Relaxed structures from a DFT study of the reaction AlH(CH3)2* → AlH(CH3)* + CH3* on Al/Sc-terminated Al3Sc(111) precovered with 2.5 (MeCp) per nm²

They can include metastable forms and reference structures, such as a clean host or a free molecule. Learned potentials proposed many of the starting structures, and made any amorphous part.

A slab (Al84C30H35Sc28), relaxed in rev-vdW-DF2 with the first 56 atoms held:
177
Lattice="15.3199 0 0 -7.66 13.2674 0 0 0 25" pbc="T T F"
Sc 0 0 6
Al 7.66 0 6
Al 2.736 0.948 6
Al 10.396 0.948 6
Sc 5.471 1.895 6
Al 13.131 1.895 6
Al 0.547 2.843 6
Al 8.207 2.843 6
Al 3.283 3.791 6
Sc 10.943 3.791 6
Al -1.641 4.738 6
Al 6.019 4.738 6
Sc 1.094 5.686 6
Al 8.754 5.686 6
Al -3.83 6.634 6
Al 3.83 6.634 6
Al -1.094 7.581 6
Sc 6.566 7.581 6
Al 1.641 8.529 6
Al 9.301 8.529 6
Sc -3.283 9.477 6
Al 4.377 9.477 6
Al -0.547 10.424 6
Al 7.113 10.424 6
Al -5.471 11.372 6
Sc 2.189 11.372 6
Al -2.736 12.32 6
Al 4.924 12.32 6
Al 6.019 0.316 8.364
Al 13.678 0.316 8.364
Al 1.094 1.264 8.364
Sc 8.754 1.264 8.364
Al 3.83 2.211 8.364
Al 11.49 2.211 8.364
Sc -1.094 3.159 8.364
Al 6.566 3.159 8.364
Al 1.641 4.107 8.364
Al 9.301 4.107 8.364
Sc 4.377 5.054 8.364
Al 12.037 5.054 8.364
Al -0.547 6.002 8.364
Al 7.113 6.002 8.364
Al 2.189 6.95 8.364
Sc 9.848 6.95 8.364
Al -2.736 7.897 8.364
Al 4.924 7.897 8.364
Sc 0 8.845 8.364
Al 7.66 8.845 8.364
Al -4.924 9.793 8.364
Al 2.736 9.793 8.364
Al -2.189 10.74 8.364
Sc 5.471 10.74 8.364
Al 0.547 11.688 8.364
Al 8.207 11.688 8.364
Sc -4.377 12.636 8.364
Al 3.283 12.636 8.364
Sc 12.06 0.661 10.712
Al -0.531 1.631 10.742
Sc 2.194 2.511 10.692
Sc 7.632 4.432 10.717
Sc -2.209 6.318 10.7
Sc 3.296 8.231 10.702
Sc 8.748 10.116 10.719
Sc -1.076 11.985 10.731
Al 4.397 0.656 10.802
Al 7.104 1.594 10.804
Al 9.878 2.55 10.78
Al 4.894 3.481 10.849
Al 12.602 3.503 10.85
Al 0.046 4.44 10.792
Al 2.715 5.386 10.843
Al 10.392 5.359 10.818
Al 5.42 6.307 10.753
Al 0.547 7.233 10.805
Al 8.256 7.262 10.766
Al -4.375 8.242 10.818
Al -1.665 9.131 10.825
Al 6.01 9.2 10.751
Al 1.124 10.089 10.833
Al -3.825 11.051 10.834
Al 3.829 11.073 10.832
Al 6.539 11.981 10.762
Al -5.968 12.944 10.752
Al 1.67 12.933 10.791
Sc 0.019 0.019 13.033
Al 7.729 0.054 13.032
Al 8.311 2.824 13.028
Sc 6.556 7.602 13.041
Al -0.525 10.296 13.042
Al 2.724 0.931 13.129
Al 10.361 0.961 13.058
Al 13.273 1.899 13.096
Al -1.413 4.792 13.085
Al 5.938 4.864 13.105
Al 11.411 6.685 13.064
Al 1.603 8.356 13.1
Al 9.254 8.486 13.146
Al 4.463 9.486 13.142
Al -5.495 11.465 13.139
Al -2.791 12.385 13.077
Al 3.186 3.896 13.156
Al 8.726 5.732 13.165
Al -1.005 7.517 13.168
Al 7.106 10.449 13.247
Al 4.996 12.332 13.165
Al 0.583 2.892 13.258
Al 3.801 6.644 13.278
Sc 5.518 1.948 13.554
Sc 11.005 3.814 13.566
Sc 2.203 11.359 13.584
Sc -3.318 9.521 13.662
Sc 1.129 5.681 14.455
H -1.743 3.57 15.488
H 7.246 3.848 15.522
C 6.534 3.027 15.584
C 12.5 3.673 15.563
H 7.848 1.224 15.705
C 6.848 1.646 15.691
H 11.826 1.551 15.712
C 11.569 2.608 15.692
C 5.127 3.166 15.738
C 11.791 4.895 15.723
H 0.382 9.734 15.652
C 1.192 10.455 15.682
H 4.603 4.116 15.783
H -3.064 5.876 15.768
C 2.578 10.148 15.78
C -2.335 10.319 15.823
C -3.667 10.814 15.849
H -1.435 10.924 15.849
C 1.051 11.864 15.758
H 0.113 12.407 15.806
C 5.635 0.94 15.896
C 4.562 1.876 15.946
H 2.423 2.204 15.874
H 9.229 6.414 15.87
C -2.398 8.901 15.908
H 3.008 9.15 15.85
H 8.82 10.683 15.916
H -3.963 11.859 15.891
C 2.349 12.422 15.916
C 10.294 3.182 15.956
C 10.426 4.594 16.006
H -1.552 8.222 15.973
C -3.766 8.536 15.977
C -4.561 9.716 15.97
H 5.354 10.69 15.992
C 3.296 11.365 15.966
H 10.229 0.204 16.096
H -4.159 7.537 16.131
H 8.746 8.913 16.055
H -2.119 13.143 16.099
H 2.891 0.528 16.21
H 9.383 2.638 16.191
H 5.163 12.446 16.189
H 0.135 2.603 16.323
C 3.165 1.577 16.391
C 9.316 9.804 16.359
C 4.715 11.47 16.433
C 9.404 5.554 16.536
C 2.229 6.395 16.543
H 3.168 6.941 16.481
H 0.685 8.008 16.53
C 0.925 6.951 16.555
C 2.096 4.989 16.671
H 8.436 5.061 16.7
C -0.003 5.884 16.692
H 2.91 4.28 16.769
C 0.718 4.663 16.79
H -1.082 5.981 16.792
C 0.162 3.319 17.164
H 3.064 1.764 17.475
H 9.736 5.952 17.511
H 9.234 9.894 17.456
H 4.749 11.351 17.53
H -0.861 3.414 17.553
H 0.777 2.863 17.954
